Calculated properties

Q: What does PBE+D3(BJ) give for Hg at the Ga position (Hg_Ga) (4-fold site) in β-Ga2O3 (Hg doping level: 8.33%)?
A: The net spin magnetization integrated over the cell is 1 Bohr magnetons and the largest on-site spin moment is 0.190 Bohr magnetons.

Task: estimate the PBE+D3(BJ) result for a neutral missing N atom (V_N) (next to 4 Al) in Al2GaN3 in Cmc2_1 (cell size N_atoms = 24) (remark: doubtful).
Answer: net spin magnetization integrated over the cell 0.480 Bohr magnetons and largest on-site spin moment 0.154 Bohr magnetons

Task: estimate the GGA-PBE result for Sn substituting for Mn in InMnO3 in P63/mmc (25% Sn) (remark: not the ground state).
Answer: net spin magnetization integrated over the cell 11.9 Bohr magnetons and largest on-site spin moment 3.598 Bohr magnetons

Q: What does GGA-PBE give for In at the Pd position (In_Pd) in NiPd in R-3m (In doping level: 6.25%) (remark: doubtful)?
A: The net spin magnetization integrated over the cell is 14.79 Bohr magnetons.

Task: estimate the GGA-PBE result for P at the O position (P_O) (1-fold site) in Mo2O8ScTl in P-3m1 (P doping level: 4.17%).
Answer: net spin magnetization integrated over the cell 1 Bohr magnetons and largest on-site spin moment 0.706 Bohr magnetons

Q: What does r²SCAN give for Te at the Br position (Te_Br) in BrHSr in P4/nmm (1/16 substitution)?
A: The net spin magnetization integrated over the cell is 1 Bohr magnetons and the largest on-site spin moment is 0.473 Bohr magnetons.

Task: estimate the GGA-PBEsol result for C at the N position (C_N) (next to 2 Sc and 4 Y) in InN5Sc3Y in I4mm (1/25 substitution) (remark: doubtful).
Answer: net spin magnetization integrated over the cell 0.393 Bohr magnetons and largest on-site spin moment 0.165 Bohr magnetons

Q: What does PBEsol+D3(BJ) give for a neutral N vacancy (site 1 of 2) in β-Si3N4 in P63/m (42-atom cell)?
A: The net spin magnetization integrated over the cell is 1 Bohr magnetons and the largest on-site spin moment is 0.208 Bohr magnetons.

Task: estimate the PBE+D3 result for Pb at the In position (Pb_In) (next to 4 As) in As2In3P in I-4m2 (16.7% Pb-doped, under -1.5% (001) epitaxial strain) (remark: doubtful).
Answer: net spin magnetization integrated over the cell 0.017 Bohr magnetons and largest on-site spin moment 0.002 Bohr magnetons

Q: What does GGA-PBE give for a neutral missing Ga atom (V_Ga) in AlGaMgO4 in Imma (cell size N_atoms = 28)?
A: The net spin magnetization integrated over the cell is 3 Bohr magnetons and the largest on-site spin moment is 0.366 Bohr magnetons.

Task: estimate the rev-vdW-DF2 result for a neutral missing Se atom (V_Se) in MoSeTe in P-3m1 (+1.2% biaxial strain in the (0001) plane of the ordered structure, 24-atom supercell) (remark: doubtful).
Answer: net spin magnetization integrated over the cell 0.119 Bohr magnetons and largest on-site spin moment 0.034 Bohr magnetons

Q: What does PBE+U give for a neutral Mn-on-Co antisite in MnCoF4 in Cmm2 (24-atom cell)?
A: The net spin magnetization integrated over the cell is 2 Bohr magnetons and the largest on-site spin moment is 4.702 Bohr magnetons.

Q: What does mBJ give for a neutral Li self-interstitial (Li_i) in Föppl-structure LiO (cell size N_atoms = 32)?
A: The net spin magnetization integrated over the cell is 1 Bohr magnetons and the largest on-site spin moment is 0.480 Bohr magnetons.

Q: What does DFT-LDA give for Ga substituting for Ge in SiGe2N4 in I-42d (1 in 8)?
A: The net spin magnetization integrated over the cell is 1 Bohr magnetons and the largest on-site spin moment is 0.118 Bohr magnetons.

Task: estimate the GGA-PBE result for Ge at the N position (Ge_N) in InN2Sc in R-3m (biaxial ε∥ = +1.2% in (0001) ({111} in cubic indices), 1/14 substitution) (remark: doubtful: the moment doesn't fit the electron count, so bands are partly filled on this k-mesh).
Answer: net spin magnetization integrated over the cell 0.880 Bohr magnetons and largest on-site spin moment 0.290 Bohr magnetons

Q: What does GGA-PBE give for neutral antisite W on the Se sublattice (W_Se) in MoS3SeW in R3m (cell size N_atoms = 24)?
A: The net spin magnetization integrated over the cell is 1.999 Bohr magnetons and the largest on-site spin moment is 1.754 Bohr magnetons.